1. ScFeB4 (space group Pbam, orthorhombic): r²SCAN elongation of the equilibrium shape 1.03, flatness of the equilibrium shape 1.11, share of the equilibrium shape on its main form of face 41 %, mean surface energy of the equilibrium shape 2.659 J/m², formation energy of a 5 nm particle -0.452 eV per atom, sphericity of the equilibrium shape 0.91
2. NbTeSe (space group P21/m, monoclinic): r²SCAN+rVV10 (remark: the magnetic order is undecided) largest atomic moment 0.07 μB, magnetisation 0.00 T, size of the spin polarisation at Fermi level 1 %, lead of parallel spins over the best other order 0.0 meV per magnetic atom
3. CaAg2Se2 (space group P-3m1, trigonal): HSE calculated least direct gap 1.49 eV
4. K2PtAs2 (space group Cmcm, orthorhombic): r²SCAN net magnetic moment 0.0 μB per atom
5. Fe6Al2B (space group P-62m, hexagonal), (10-10) surface plane: r²SCAN adsorption energy of O by r2SCAN -1.479 eV
6. CeIr3 (space group R-3m, rhombohedral): r²SCAN root-mean-square Fermi velocity 2.27 10⁵ m/s, plasma frequency along a 2.16 eV, plasma frequency along b 2.16 eV, plasma frequency along c 2.51 eV
7. RbSrBO3 (space group P63/mmc, hexagonal): HSE calculated band gap 4.8 eV
8. HeCo12Al38 (space group Cm, monoclinic), NSP calculation: r²SCAN volume 14 Å³ per atom
9. Ti7TaC8 (space group Fm-3m), dilute B solute: r²SCAN heat of solution of B on C's site -0.05 eV, heat of solution of B on C's site at saturation 1.14 eV, change of volume by one atom of B on C's site 2.2 Å³
10. copper gallium diselenide (space group Pna21, orthorhombic): HSE calculated least direct gap 1.50 eV [measured: CuGaSe2 (chalcopyrite, I-42d): band gap 1.66 eV]
11. LiSnTe2 (space group C2/c, monoclinic), neutral V_Sn: r²SCAN+rVV10 change of the net moment by a vacancy 0.00 μB
12. Ag2HfTe3 (space group C2/m, monoclinic), carriers: electrons: HSE electron mass in HSE06, in the lightest direction 0.45 mₑ, electron mass in HSE06, in the heaviest direction 4.64 mₑ, assured density-of-states mass of the electrons in HSE06 1.83 mₑ, complexity factor of the electrons in HSE06 2.7, assured complexity factor of the electrons in HSE06 2.7, least vertical distance from the electrons' band to the next, near its edge, in HSE06 0.28 eV
13. LuPt8 (space group I4/mmm, tetragonal): r²SCAN bulk modulus 236 GPa
14. HfZr4C4 (space group I4/m, tetragonal), (001) surface plane: RPBE adsorption energy of H by RPBE -0.93 eV
15. hexagonal barium titanate (space group P63/mmc, hexagonal), (10-13) surface plane: r²SCAN+rVV10 (remark: the crystal distorts in a learned potential) semilocal electron affinity 3.73 eV, semilocal ionisation energy 5.97 eV [measured: BaTiO3 (phase not stated): electron affinity 3.82 eV (conduction band minimum relative to vacuum)]
16. Pb5Bi4 (space group P21/m, monoclinic), (11-3) surface plane: r²SCAN+rVV10 surface energy 0.5 J/m²
17. K2PtTe2 (space group Immm): HSE calculated band gap 1.5 eV
18. ScZrSb (space group P4/nmm), no spin: r²SCAN volume 23 Å³ per atom
19. tristrontium aluminate (space group R-3, rhombohedral): r²SCAN volume 15 Å³ per atom
20. Mg7FeSi4O16 (space group P-1, triclinic): r²SCAN+U formation energy -3.0 eV per atom
21. magnesium orthotellurate (space group R-3, rhombohedral): TASK calculated excess of the least direct gap over the band gap in TASK 0.26 eV
22. Sr3MnTi2O9 (space group P-3m1, trigonal): r²SCAN+U formation energy -3.2 eV per atom
23. Y16AgZn7S32 (space group P-43m, cubic), (100) surface plane: r²SCAN work function 5.8 eV
24. alumina (space group Pbcn, orthorhombic): HSE calculated least direct gap 7.50 eV [measured: Al2O3 (sapphire, R-3c): band gap 9.0 eV]
25. Ti5Ir (space group C2/m): r²SCAN calculated band gap 0.0 eV
26. HfGa (space group Pnma, orthorhombic): GGA-PBEsol density 11.37 g/cm³, energy above competing phases -26 meV/atom, states at Fermi level 0.48 per eV per atom
27. SrTa2O3(PO4)2 (space group R-3m, rhombohedral), (0001) surface plane: r²SCAN surface energy 0.6 J/m²
28. LaCeN2 (space group R-3m, rhombohedral): r²SCAN shear modulus 73 GPa, Young's modulus 183 GPa
29. Al7BN8 (space group Cm, monoclinic): r²SCAN formation energy -1.5 eV per atom
30. Sc32ZnSb31 (space group Im-3m), no spin: r²SCAN volume 24 Å³ per atom
31. enargite-type copper thiophosphate: r²SCAN+rVV10 density 4.29 g/cm³, energy above competing phases -69 meV/atom, cohesive energy 3.90 eV/atom
32. BiZrO4 (space group P-1, triclinic), neutral V_Bi: r²SCAN change of the net moment by a vacancy 1 μB